First-principles data

formula, symmetry, case, theory, remark, result
KLu2NbO6, R3, -, r2SCAN, -, computed bandgap 4.0 eV
Ba3MgO4, Pm-3m, -, LDA, -, bulk modulus B 92 GPa
Cu2AgAsTe4, I-42m, biaxially strained by -0.8% in the (001) plane, HSE06, doubtful, computed bandgap 0.3 eV
Ge3Sn, P-6m2, -, optB86b-vdW, doubtful: it includes the strain energy of another functional's geometry, formation enthalpy 0.1 eV/atom